hydrolysis of the Ge–O bond in the GeO2 cluster model Ge(OH)3-OGe(OH)3 by H2O in aqueous solution (1 further explicit water, in pure water, associative path) was studied in ωB97M-V/C-PCM//B3LYP-D4 (remark: this method missed its lab check), where its free energy of the pre-reaction complex with respect to the isolated reactants at 25 °C equals 12.9 kJ/mol, its relative Gibbs energy of the intermediate adduct (25 °C, separated reactants taken as zero) equals 25.7 kJ/mol, its ΔG(TS2, Ge–O cleavage + 2 H transfers) vs. separated reactants at 25 °C equals 69.8 kJ/mol and its relative free energy of the product complex (PC) at 25 °C, with the sum of the isolated reactants set to zero equals 20.1 kJ/mol.

Within transition-state theory with Eckart tunneling on PW6B95-D3(BJ)//ωB97X-D3(BJ), the gas-phase ligand exchange WHF5 + AlH3 → WH2F4 + AlH2F (remark: not checked against measurements; in ωB97M-V at 300 °C it's limited by collisions, so only an upper bound; one step's saddle wasn't found in DFT; overstated, as the saddle lies below the reactants; the pair may be trapped as a complex) is found to have a log₁₀ of the rate coefficient in cm³ molecule⁻¹ s⁻¹ at 100 °C in the high-pressure limit of -9.4, a log₁₀ of the rate coefficient in cm³ molecule⁻¹ s⁻¹ at 200 °C in the high-pressure limit of -9.3, a log₁₀ of the rate coefficient in cm³ molecule⁻¹ s⁻¹ at 300 °C in the high-pressure limit of -9.3 and a log₁₀ of the rate coefficient in cm³ molecule⁻¹ s⁻¹ at 400 °C in the high-pressure limit of -9.2.

Within LAK on r2SCAN geometries, a Zn atom (bonded to 4 O at 1.95 to 2.14 Å) in amorphous indium gallium zinc oxide with an atomic ratio of In:Ga:Zn = 4:1:1 (quenched structure 6, no defects) (remark: such values missed their lab check; a learned potential made the glass) is found to have a ⁶⁷Zn NQCC (C_Q) of 21.8 MHz.

Within DFT-r2SCAN, Pt on Mg's site in MgO [Fm-3m] (net spin 0 μB at charge +2 and 1 μB at charge +1) (remark: the carrier changes its orbital on the way; such barriers missed their lab check, and real ones can be far lower) is found to have a Marcus barrier for electron capture in charge state +2 of 0.68 eV, a classical hole capture barrier at charge +1 from the configuration coordinate diagram of 0.03 eV and a Marcus-theory energy barrier to hole capture, initial charge +1 of 0.02 eV.

the gas-phase TS for protolytic formation of Rh(CH3CH2O)F5 from RhF6 and CH3CH2OH with release of HF (doublet path, step 2 of 2) was studied in ωB97X-D3(BJ) (remark: spin-contaminated), where its modulus of the imaginary frequency ω‡ equals 182 cm^-1, its Hirshfeld fragment charge (first reactant) equals -0.44 e and its total spin population on the atoms of the first reactant equals -0.03.

Within CCSD(T) with measured sublimation enthalpies and rev-vdW-DF2's formation energy of the solid, the reaction 5 Al(CH3CH(CH2)CH3)3(g) + Ni(tmeda)Cl2(g) → NiAl3(s) + 2 AlCl(g) + 11 CH3C(CH2)CH3(g) + 6 CH3CCH(g) + C2H2(g) + 2 HCN(g) + 35/2 H2(g) (tmeda: tetramethylethylenediamine) is found to have a reaction enthalpy ΔH at T = 298 K of 27.80 eV.

Within RPBE//rev-vdW-DF2, the reaction Al(CH3)2Cl* → Al(CH3)Cl* + CH3* on Al-terminated RuAl(100) precovered with 1.9 dmbd per nm² (1.61 nm² cell, dmbd: 2,3-dimethylbutadiene) is found to have a forward barrier Ea,fwd, referenced to the adsorbed reactant of 0.81 eV and a transition-state level on the energy profile, with the gas-phase reactant as zero of 0.78 eV.

gaseous PCl2Br (name: bromodichlorophosphine) was studied in binary-encounter-Bethe (BEB) theory on G0W0 levels//ωB97X-D3(BJ) (remark: not checked against measurements), where its total electron-impact ionization cross section Q_ion(12 eV) equals 0.451 Å², its total electron-impact ionization cross section Q_ion(15 eV) equals 2.38 Å², its total electron-impact ionization cross section Q_ion(20 eV) equals 6.01 Å², its total electron-impact ionization cross section Q_ion(30 eV) equals 10.6 Å², its total electron-impact ionization cross section Q_ion(50 eV) equals 14.0 Å² and its total electron-impact ionization cross section Q_ion(70 eV) equals 14.3 Å².